Computed values

When ordered Ga₀.₆Al₀.₄P₀.₈As₀.₂ (space group #160) is calculated with PBEsol, the hole conductivity effective mass (directional harmonic mean) is 0.236 m₀. We ran PBEsol+U on Zr2SiGeO8 (space group I-4m2) and found that its hole conductivity effective mass (directional harmonic mean) is 2.676 m₀. We ran HISS on C₂₀H₁₆Br₂ (space group #2) (+1.5% (001) biaxial strain) (remark: doubtful) and found that its hole conductivity effective mass (directional harmonic mean) is 5.506 m₀. When TlCdCrI₆ (space group #149) is calculated with PBEsol (remark: doubtful), the hole conductivity effective mass (directional harmonic mean) is 0.724 m₀. When Al₆Se₅S (space group #156) (under 1 GPa) is calculated with PBEsol+D3(BJ), the hole conductivity effective mass (directional harmonic mean) is 0.450 m₀. We ran r2SCAN+rVV10 on RbCO (space group I4/mmm) (remark: doubtful) and found that its hole conductivity effective mass (directional harmonic mean) is 2.588 m₀. We ran rev-vdW-DF2 on Li₂MoS₄ (space group #121) and found that its hole conductivity effective mass (directional harmonic mean) is 1.402 m₀. When SiO₂ (space group #182) (ε_[112̄0] = -0.8%, uniaxial) is calculated with r2SCAN, the hole conductivity effective mass (directional harmonic mean) is 1.681 m₀, the optical transition energy (median) is 14.37 eV, the total energy per atom referenced to zero strain is 0.381 meV/atom and the uniaxial stress σ (positive in tension) is -0.566 GPa. When Ga2F3 (space group C2/m) (at 4 GPa) is calculated with PBEsol (remark: doubtful), the hole conductivity effective mass (directional harmonic mean) is 1.892 m₀. We ran PBEsol on SnWO5 (space group C2) (+1% uniaxial strain along [010]) and found that its hole conductivity effective mass (directional harmonic mean) is 2.987 m₀, its total energy per atom referenced to zero strain is 0.402 meV/atom and its uniaxial stress σ (positive in tension) is 1.323 GPa. We ran LDA on a two-dimensional structure of ordered In₀.₇₅Ga₀.₂₅Te (uniaxially strained by -0.75% along a shortest lattice vector) and found that its hole conductivity effective mass (directional harmonic mean) is 2.516 m₀. When CTe₂ (space group #60) is calculated with rVV10, the hole conductivity effective mass (directional harmonic mean) is 0.300 m₀. We ran PBEsol on Ce₂HfO₆ (space group #164) and found that its hole conductivity effective mass (directional harmonic mean) is 1.842 m₀. When monoclinic Y₂O₃ (+4.5% (010) biaxial strain) is calculated with PBEsol, the hole conductivity effective mass (directional harmonic mean) is 1.311 m₀, the total energy per atom referenced to zero strain is 42.38 meV/atom and the average of the two in-plane principal stresses (tension taken as positive) is 11.11 GPa. We ran LDA on C₁₈H₄Cl₄N₄S₄ (space group #2) (under 2 GPa) and found that its hole conductivity effective mass (directional harmonic mean) is 1.032 m₀. When YMgAsO (space group P4/nmm) is calculated with PBEsol, the hole conductivity effective mass (directional harmonic mean) is 0.455 m₀, the isotropic shear modulus μ (Hill approximation) is 36.56 GPa, the polycrystalline Young's modulus (Hill) is 94.25 GPa, the elastic modulus C11 is 160.4 GPa and the elastic modulus C12 is 40.25 GPa. We ran r2SCAN+SOC on Rb₂MgBr₂Cl₂ (space group #139) (remark: doubtful) and found that its hole conductivity effective mass (directional harmonic mean) is 1.485 m₀. We ran r2SCAN on ScIn₂Al₂As₅ (space group #160) and found that its hole conductivity effective mass (directional harmonic mean) is 0.243 m₀. We ran revTPSS on C₄H₆Cl₁₀Sn₄ (space group #2) (remark: doubtful) and found that its hole conductivity effective mass (directional harmonic mean) is 3.376 m₀. When LaAuOS (space group #67) is calculated with LDA+U+SOC, the hole conductivity effective mass (directional harmonic mean) is 0.252 m₀. We ran PBEsol on BeAg₂SiS₄ (space group #5) (C2 atomic arrangement) (remark: doubtful) and found that its hole conductivity effective mass (directional harmonic mean) is 0.789 m₀. When ordered Mg₀.₂₅Zn₀.₇₅Se₀.₁₂₅S₀.₁₂₅Te₀.₇₅ (space group #8) is calculated with PBEsol, the hole conductivity effective mass (directional harmonic mean) is 0.234 m₀. We ran HLE16 on Ba₂Sc₂O₅ (space group #123) (under 6 GPa) (remark: doubtful) and found that its hole conductivity effective mass (directional harmonic mean) is 1.498 m₀. When Mg₂Zn₅S₅Se₂ (space group #160) is calculated with r2SCAN, the hole conductivity effective mass (directional harmonic mean) is 0.475 m₀.